Calculated properties

Mg2TiRh3 (space group Cmmm)
functional: r2SCAN
plasma frequency: 4.42 eV
root-mean-square Fermi velocity: 5.97 ×10⁵ m/s
product of resistivity and mean free path: 15.7 ×10⁻¹⁶ Ω m²
minimum plasma frequency: 4.35 eV
largest principal value of ω_p: 4.51 eV
best-axis ρλ: 15.6 ×10⁻¹⁶ Ω m²

LaAm₃N₄ (lanthanum americium nitride) (space group Cmmm, #65)
functional: r2SCAN
principal component of the electric field gradient at the lanthanum site: 4.33 ×10²¹ V/m²
EFG asymmetry parameter η at the La site: 0.85
modulus of the lanthanum nuclear quadrupole coupling e²Qq/h: 21.6 MHz
highest La NQR frequency: 4.26 MHz